Crystal, Space group, System, Theory, Remark, Result
La2VRh3As4, #115, "neutral hydrogen at an interstitial site (H(i)), 30 atoms per supercell", PBEsol, -, DOS within ~0.4 eV of E_F 0.544 states/eV per atom; spin polarization around the Fermi energy 14.87 %; net spin magnetic moment per cell 4.284 Bohr magnetons; largest single-site spin moment (m_max) 1.309 Bohr magnetons
Zr3PdNiCuAl3, P-6, "neutral Zr vacancy, 27-atom cell", PBEsol, -, DOS within ~0.4 eV of E_F 0.696 states/eV per atom
Zr5AgSn3, P63/mcm, "neutral Sn vacancy, 36-atom cell", OFR2, -, DOS within ~0.4 eV of E_F 0.750 states/eV per atom
Pt6PdSn, #123, "neutral tin-on-palladium antisite (Sn(Pd)), 32 atoms per supercell", PBEsol, -, DOS within ~0.4 eV of E_F 0.938 states/eV per atom
rock-salt TiC, Fm-3m, "Cd substituting for Ti, 1 in 16", optB86b-vdW, -, DOS within ~0.4 eV of E_F 0.234 states/eV per atom
TaPt2Se5Te, #8, -, SG4, -, DOS within ~0.4 eV of E_F 0.313 states/eV per atom
MnNi5Se8, #119, "chromium-on-nickel substitution (Cr(Ni)) (6-fold site), sublattice concentration 1/10", PBEsol, -, DOS within ~0.4 eV of E_F 0.615 states/eV per atom; spin polarization around the Fermi energy -13.21 %; net spin magnetic moment per cell 5.85 Bohr magnetons; largest single-site spin moment (m_max) 2.892 Bohr magnetons
Ca3Pd9B2Ge, #147, -, r2SCAN+SOC, -, DOS within ~0.4 eV of E_F 0.322 states/eV per atom
Sc4Hf3ZrN8, R-3m, "P substituting for N (next to 2 Hf, 3 Sc and 1 Zr), 1 in 16", SOGGA, -, DOS within ~0.4 eV of E_F 0.236 states/eV per atom
Ge5Si4C, #44, "neutral silicon monovacancy (V(Si)) (site 2 of 4), 50 atoms per supercell", r2SCAN, "doubtful: the average over energy may be far from the value at the Fermi level itself, and can even change the other way", DOS within ~0.4 eV of E_F 0.088 states/eV per atom
Hf5Ga6, #65, "neutral hafnium monovacancy (V(Hf)) (site 2 of 3), 44 atoms per supercell", PBEsol, -, DOS within ~0.4 eV of E_F 0.514 states/eV per atom
Sr2Pt4Ga3Si, #21, -, SOGGA, -, DOS within ~0.4 eV of E_F 0.450 states/eV per atom
TiCo6Si5, #10, "neutral silicon monovacancy (V(Si)) (12-fold site), 48 atoms per supercell", HSE06, -, DOS within ~0.4 eV of E_F 0.199 states/eV per atom; spin polarization around the Fermi energy 40.38 %; largest single-site spin moment (m_max) 1.242 Bohr magnetons
Hf6AlInP2, #38, -, HSE06, -, DOS within ~0.4 eV of E_F 0.493 states/eV per atom; ΔH_mix relative to Hf3AlP (Cmcm) and Hf3InP (Cmcm) -3.868 meV atom⁻¹
Pt2Al3, #164, "zirconium-on-aluminum substitution (Zr(Al)) (6-fold site), sublattice concentration 1/18", r2SCAN+SOC, -, DOS within ~0.4 eV of E_F 0.213 states/eV per atom
ZrSnSe4, #2, -, r2SCAN, -, DOS within ~0.4 eV of E_F 0.241 states/eV per atom
Ag2NiAu, Cmmm, -, r2SCAN, -, DOS within ~0.4 eV of E_F 0.873 states/eV per atom; VRH shear modulus G 37.26 GPa; Young's modulus E in the Hill approximation 102.4 GPa; ν_H 0.375; aggregate compressional wave velocity V_P 3.845 km s⁻¹; isotropic aggregate V_S 1.721 km s⁻¹
Pt3In, #194, "neutral indium monovacancy (V(In)), 24 atoms per supercell", PBEsol, -, DOS within ~0.4 eV of E_F 0.841 states/eV per atom
BaAlP2O8, #164, -, HSE06, -, DOS within ~0.4 eV of E_F 0.434 states/eV per atom
Au3SnBi3, #148, -, MS-B86bl, -, DOS within ~0.4 eV of E_F 0.456 states/eV per atom
Mg7Sc, #139, -, AM05, -, DOS within ~0.4 eV of E_F 0.559 states/eV per atom
ZrPdIn5, #123, "neutral palladium monovacancy (V(Pd)), 28 atoms per supercell", r2SCAN, -, DOS within ~0.4 eV of E_F 0.441 states/eV per atom
TaCo2Ni, #123, -, PBEsol, -, DOS within ~0.4 eV of E_F 0.712 states/eV per atom; spin polarization around the Fermi energy -32.84 %; largest single-site spin moment (m_max) 0.394 Bohr magnetons
NbSnTe3Se, #6, -, HSE06+D3(BJ), -, DOS within ~0.4 eV of E_F 0.311 states/eV per atom